Simulation summary

We ran r2SCAN+rVV10 on A15 Nb₃Bi and found that its shear modulus μ is 73 GPa and its tensile modulus is 192 GPa. We ran HSE06, on the structure from r2SCAN+U, of the electrons alone, at long wavelengths on Sc7V9O24 (P1) and found that its Δn is 0.030 and its refraction index is 2.120. We ran r2SCAN on Cu₂ZnSiTe₄(102) surface (No. 82) and found that its surface formation energy is 0.43 J/m2. We ran vdW-DF-cx on CaC (C2/m) and found that its E_f is -0.06 eV per atom. When SrCuF4 (I4/mcm) is calculated with Boltzmann equation in the hybrid HSE06, the HSE06 BTE fraction of phonon thermal conductivity arising from intermode tunneling at 300 K is 9.58 % and the mode-averaged phonon linewidth normalized by frequency at 300 K with the HSE06 hybrid functional is 3.7 %. When Sc₃InS₆ (No. 141) is calculated with HSE06, the net magnetization is 0.00 Bohr magnetons per atom. We ran r2SCAN on ScCuIn (No. 194) and found that its E_f is -0.39 eV per atom. When ZrSnTe (P4/nmm) is calculated with r2SCAN, the ωp,mid/ωp,max (principal values) is 1, the solar absorption efficiency of a flat surface is 52 %, the T_vis (daylight, 10 nm thick film) is 22 %, the −Re(ε)/Im(ε) at a wavelength of 633 nm is 0.00, the reflectivity R(λ = 633 nm) is 48 % and the reflectance difference between polarizations at 633 nm is 3 points. We ran r2SCAN+rVV10 on BiGa2Te4 (P4/nnc) and found that its bulk modulus B is 22 GPa. When Y₂Cu₂Sn (No. 65) is calculated with r2SCAN, the shear modulus μ is 34 GPa and the tensile modulus is 89 GPa. We ran r2SCAN0 on Ba2YF7 (C2/c) and found that its calculated Eg (direct) is 10.56 eV, its ρ is 5.52 g cm⁻³ and its energy above the lowest-energy combination of other phases is 41 meV/atom. We ran r2SCAN on Mg₂CdZn₂S₅ (No. 119) and found that its average volume per atom is 21.9 Å³/atom. We ran perturbation theory (r2SCAN) on α-Zn₂V₂O₇ and found that its high-frequency dielectric constant used as input to AMSET is 4.1. We ran HSE06 on CuGaAl₄Se₈ (No. 81) and found that its calculated band gap is 1.69 eV. When Mg₃Nb₂O₈ (No. 64) is calculated with r2SCAN, of the electrons alone, at long wavelengths, the Δn is 0.017 and the refraction index is 1.846. When Sr₂CdAs₂ (No. 36) is calculated with r2SCAN+rVV10, the lattice thermal conductivity along the a axis at 300 K from the Boltzmann transport equation with r2SCAN is 2.64 W/mK, the lattice thermal cond. κ_latt ∥ b (T = 300 K, r2SCAN, Boltzmann eq.) is 1.46 W/mK, the lattice thermal conductivity κL in the c direction at 300 K from the phonon BTE with the r2SCAN functional is 1.87 W/mK, the Λ at κ_cum/κL = 0.5 (r2SCAN phonon BTE, 300 K) is 32.5 nm, the directionally averaged lattice thermal conductivity κl at 300 K for a monoisotopic composition (Peierls–Boltzmann equation, r2SCAN) is 2.00 W/mK and the four-phonon (4ph) share of scattering among the phonons responsible for heat transport at 300 K from the Peierls–Boltzmann equation in r2SCAN is 5.0 %. Experiment gives SrMg2Ga2N4 (tetragonal, I4/m) a density of 4.77 g/cm³ (173 K, calculated from X-ray cell). When SrMg₂Ga₂N₄ (No. 8) is calculated with r2SCAN, the ρ is 4.77 g cm⁻³, the energy above the lowest-energy combination of other phases is -28 meV/atom and the cohesion energy is 4.17 eV per atom. When Hf₄TiN₄ (No. 87) is calculated with r2SCAN, the ρ is 12.13 g cm⁻³, the energy above the lowest-energy combination of other phases is 53 meV/atom, the cohesion energy is 7.19 eV per atom and the Fermi-level density of states is 0.40 per eV per atom. When NaCaMnO4 (Cmcm) is calculated with r2SCAN+U with independent particles and r2SCAN+U's gap, where absorption reaches 1 per μm (remark: by direct transitions alone, 0.15 eV above the indirect gap), the E(α = 1 μm⁻¹) is 2.33 eV. We ran r2SCAN on NdCu4Hg (F-43m) and found that its shear modulus μ is 42 GPa and its tensile modulus is 112 GPa. When AgZnGaSe₃ (No. 20) (temperature: 600, bands: hse06, carriers: electrons, doping: 19) is calculated with AMSET without the carriers' screening of phonons (r2SCAN's bands fitted to HSE06's, with spin-orbit coupling), the electron mobility at 600 K (AMSET) is 201 cm² V⁻¹ s⁻¹, the AMSET electron mobility along the second-best axis at 600 K is 203 cm² V⁻¹ s⁻¹, the fraction of electron scattering due to polar phonons in the pure crystal at 600 K is 96 %, the intrinsic electron–polar-phonon scattering rate at 600 K is 59.5 per ps, the μe (n = 10¹⁹ cm⁻³, 600 K, AMSET) is 143 cm² V⁻¹ s⁻¹ and the AMSET n-type conductivity at 600 K for n = 10¹⁹ cm⁻³ is 229 S/cm. We ran an independent-particle absorption spectrum (r2SCAN, shifted to HSE06's gap) on NaInW₂O₈ (No. 13) (gap: HSE06, wavelength: 589, thickness: 500) and found that its calculated energy of the absorption threshold above the fundamental gap is 0.05 eV, its real refractive index (589 nm) is 2.11 and its birefringence at 589 nm is 0.064. When BaSi4O9 (P-6c2) is calculated with G0W0@r2SCAN, the G0W0 onset of fast impact ionisation for electrons is 14.57 eV, the calculated G0W0 quasiparticle gap used in the ionisation rate calculation is 7.65 eV, the onset of fast hole impact ionization (II) in one-shot GW is 18.2 eV and the G0W0 electron lifetime at 15 eV above the CBM is 6.60 fs. When TlYSe2 (R-3m) is calculated with DD-r2SCANH with spin-orbit coupling, the calculated band gap is 1.98 eV. When Cu₂BeSnS₄ (No. 82) is calculated with r2SCAN, the net magnetization is 0.00 Bohr magnetons per atom. When orthorhombic TiNiSi is calculated with r2SCAN, the volume-normalized absorption cross-section of a small spherical particle in water, averaged over λ = 400–700 nm is 14.3 μm² per μm³. We ran r2SCAN on the (100) surface of BaY2Te4 (Pnma) and found that its ionization potential (IP) is 4.55 eV. We ran r2SCAN+rVV10 on Ag2CdSnTe3S (Cm) and found that its lattice thermal conductivity along the a axis at 300 K from the Boltzmann transport equation with r2SCAN is 0.78 W/mK, its lattice thermal cond. κ_latt ∥ b (T = 300 K, r2SCAN, Boltzmann eq.) is 0.70 W/mK, its lattice thermal conductivity κL in the c direction at 300 K from the phonon BTE with the r2SCAN functional is 0.64 W/mK, its Λ at κ_cum/κL = 0.5 (r2SCAN phonon BTE, 300 K) is 22.5 nm, its directionally averaged lattice thermal conductivity κl at 300 K for a monoisotopic composition (Peierls–Boltzmann equation, r2SCAN) is 0.68 W/mK and its 4ph share of heat-carrying phonon scattering at T = 300 K in vdW-corrected r2SCAN is 29.9 %. When V₁₀Ga₆C (No. 162) is calculated with r2SCAN, the bulk modulus B is 161 GPa. We ran r2SCANh on CdInAlSe₄ (No. 82) and found that its calculated Eg (direct) is 2.48 eV, its calculated band gap with SOC is 2.35 eV, its ρ is 4.85 g cm⁻³ and its energy above the lowest-energy combination of other phases is -2 meV/atom. We ran r2SCAN on Ca3ZnO4 (R-3c) and found that its E_f is -2.66 eV per atom. When Ca₃UO₆ (No. 148) is calculated with Boltzmann equation in r2SCAN, the proportion of the phonon thermal conductivity due to interband tunnelling at 300 K in r2SCAN is 6.84 %, the r2SCAN Boltzmann-transport lattice thermal conductivity anisotropy (highest/lowest direction) at 300 K is 1.05, the κ_lat along the lowest-conductivity axis (T = 300 K, BTE, r²SCAN) is 6.00 W/mK, the mean fractional phonon linewidth ⟨Γ/ω⟩ at T = 300 K from r²SCAN is 1.6 % and the directionally averaged lattice thermal conductivity κL at 300 K from the r2SCAN phonon BTE is 6.20 W/mK.